Task: estimate the optB88-vdW//rev-vdW-DF2 result for Cp adsorbed on Mo(110) precovered with 11.4 O per nm² (1.75 nm² surface supercell) (remark: the same calculation in rev-vdW-DF2 missed its lab check on clean surfaces; the layer has a lower arrangement that the search missed).
Answer: formation energy (against CH4(g) and H2(g)) 4.43 eV

Q: What does harmonic transition-state theory on RPBE//rev-vdW-DF2 give for MoO(NH)Cl$_{2}$* → MoO(HCl)NCl* on the Mo/N-terminated β-Mo$_{2}$N(001) surface (remark: a bond is so stretched that an adsorbate may be little more than its pieces)?
A: The log10 of the backward rate constant in s⁻¹ (300 °C) is 13.1.

Task: estimate the DFT-PBEsol result for the asymmetrical 41° grain boundary (1 0 $\bar{1}$ $\bar{2}$)/($\bar{1}$ 6 $\bar{5}$ $\bar{1}$6) of hcp Ru (remark: not checked against measurements).
Answer: grain boundary energy 2.34 J/m²

Q: What does ωB97M-V//ωB97X-D3(BJ) give for the gas-phase dissociation TiF2(NMe2)⁻ → TiF(NMe2) + F⁻ (remark: not checked against measurements; a ground state's spin is unsure)?
A: The dissociation energy at 0 K is 3.71 eV.

Q: What does r²SCAN ΔSCF on r²SCAN+rVV10 geometries give for a C atom (bonded to F and 2 C, and to Ru of the surface; one of 2 alike) of intact adsorbed hexafluorobutadiene on clean (110)-oriented RuAl surface (adsorption density 1.00 nm⁻²) (remark: not checked against measurements; at best metastable, as a reacted form is lower)?
A: The core-level C 1s binding-energy shift (relative to C bonded to 2 C and F in gaseous C4F6, after adding the adsorbate-free surface's work function) is -3.42 eV, the initial-state part of the C 1s shift (relative to C bonded to 2 C and F in gaseous C4F6, after adding the adsorbate-free surface's work function) is -0.09 eV and the final-state (screening) part of the C 1s shift (relative to C bonded to 2 C and F in gaseous C4F6, after adding the adsorbate-free surface's work function) is -3.33 eV.

Q: What does r²SCAN+rVV10 on rev-vdW-DF2 geometries give for an ordered monolayer of the carboxylic acid C7H6O2 (R-COOH → RCOO* + H*, R = phenyl, H* on a surface anion) on bare (101) surface of anatase TiO$_{2}$ (coverage 3.45 molecules nm⁻², 2 per surface cell) (remark: not checked against measurements)?
A: The reaction energy per molecule (from the uncoated surface and the gas, negative if favourable) is -1.76 eV.

Task: estimate the DFT-r2SCAN result for interstitial K in ferroelectric orthorhombic zirconium dioxide (remark: the spin is unsure; a lower state may be missing).
Answer: unpaired electrons (charge +1) 0.0 and unpaired electrons (charge 0) 1

Task: estimate the DFT-HSE06 result for an N dangling bond (backed by three Ga) near the interface of Al$_{2}$O$_{3}$ on Al$_{0.25}$Ga$_{0.75}$N(0001) (distance from interface 2 1.2 Å, within Al$_{0.25}$Ga$_{0.75}$N, (000$\bar{1}$) N-face in contact with Al$_{2}$O$_{3}$) (remark: one site in one model; this method missed its lab check).
Answer: isotropic N-14 hyperfine coupling of the atom with the most spin (charge state 0) 33.1 MHz

Q: What does transition-state theory on r²SCAN+rVV10 give for 1,2,4-triazole adsorbed on amorphous Si$_{3}$N$_{4}$ film surface with NH$_{2}$ and NH site densities of 4.3 and 4.3 nm⁻², respectively (supercell area 1.16 nm², p$_{gas}$ = 10 Pa) (remark: not checked against measurements; one patch of a glass that a learned potential made; the slab has a lower form)?
A: The log10 of the equilibrium fractional coverage by the intact molecule, ignoring reactions (250 °C) is -3.3.

Task: estimate the a mean-field microkinetic model on r²SCAN+rVV10//rev-vdW-DF2 (worse than guessing on published processes) result for thermal ALD growth of Rh on Rh(111) from alternating pulses of [Rh(Me-amd)(CO)2] and (CH3)2NNH2 (doses: 10 Pa for 2 s then 100 Pa for 10 s, with 5 s purges, Me-amd: N,N'-dimethylacetamidinate) (remark: this model missed its lab check; the model has no sink for the precursor's carbon, so any that stays limits growth; the slab's lower magnetic state isn't used; self-limited growth, with solid C favoured).
Answer: net Rh growth per cycle (300 °C) 2.8 atoms/nm²

Task: estimate the PBEsol on r²SCAN geometries result for Mo_Ti in a-Ti$_{35}$Al$_{15}$N$_{50}$ (mean of the per-site values) (remark: not checked against measurements; a learned potential made the glass).
Answer: substitution energy (against bulk Mo and bulk Ti) 2.33 eV

Task: estimate the transition-state theory on ωB97M-V//r²SCAN+rVV10 result for the reaction MoO2(acac)2 → MoO2(acac)* + acac* (MoO2(acac)2 = bis(acetylacetonato)dioxomolybdenum) on a-WO$_{3}$ with 4.1 OH/nm² (W native oxide model) (supercell area 1.46 nm², p$_{gas}$ = 10 Pa) (remark: r2SCAN+rVV10 missed its lab check on sticking probabilities; from a constrained structure, not a true saddle; one patch of a glass that a learned potential made; with estimated vibrations).
Answer: Arrhenius activation energy of the reaction from the adsorbed state (250 °C) 1.76 eV, log10 of the rate constant of the reaction from the adsorbed state in s⁻¹ (250 °C) -5.9, log10 of the reverse rate constant in s⁻¹ (250 °C) -8.4 and log10 of the reaction probability per collision (250 °C) -12.9

Q: What does r²SCAN-D4/SMD//B3LYP-D4 give for water-induced Si–F scission in Si(OH)$_{3}$-F under aqueous conditions (associative pathway in pure water, 3 extra explicit H2O) (remark: this method missed its lab check)?
A: The Gibbs energy barrier at 25 °C (largest rise from the reactants or any minimum reached first) is 66.4 kJ/mol and the log10 of the Eyring rate per bond in s⁻¹ (25 °C, in pure water) is 1.2.

Task: estimate the PBEsol on HSE06 geometries result for a Hf-for-In substitution complexed with a Zn vacancy in IGZO [P2/m] (Ga and Zn ordered in rows, charge 0, spin 1/2, on the In site with 6 O at a mean 2.19 Å, about C1 symmetry, nucleus: Ga with 5 O at 1.87 to 2.18 Å, 1.89 Å from the atom with the most spin) (remark: this charge is never the stable one; the isotropic part lacks core polarization).
Answer: isotropic ⁶⁹Ga hyperfine coupling a -83.7 MHz and axial ⁶⁹Ga hyperfine coupling b (A∥ = a + 2b) -1.09 MHz

Task: estimate the B2GP-PLYP-D3(BJ)//ωB97X-D3(BJ) result for the gas-phase dissociative electron attachment e⁻ + BH(NH3) → B(NH3)⁻ (as loosely held pieces) + H (remark: not checked against measurements; a ground state's spin is unsure).
Answer: thermochemical threshold energy at 0 K -0.15 eV

Task: estimate the rev-vdW-DF2 result for the reaction Mo(N(CH3)2)4(g) + 2 SiH3N(CH3)2(g) → MoSi2(s) + 6 HN(CH3)2(g) (remark: this method missed its lab check, putting depositions too far uphill).
Answer: electronic reaction energy -2.91 eV, reaction free energy with each gas at 1 bar (200 °C) -4.42 eV, reaction free energy with each gas at 1 bar (300 °C) -4.82 eV and reaction free energy with each gas at 1 bar (400 °C) -5.21 eV